- Y2Pd3ZnSi4 (P-4m2), +2% biaxial strain in the (001) plane: r²SCAN DOS within ~0.2 eV of EF 0.281 states/eV per atom, strain-induced change in total energy 5.121 meV per atom, average of the two in-plane principal stresses (tension taken as positive) 2.596 GPa
- CrRh₆Y (P4/mmm), at the lattice parameters of YCrPt₆: GGA-PBEsol DOS within ~0.2 eV of EF 1.008 states/eV per atom, spin polarisation of the electronic states near the Fermi level 5.91 %, orbital magnetic moment μL of the most magnetic species 0.006 μ_B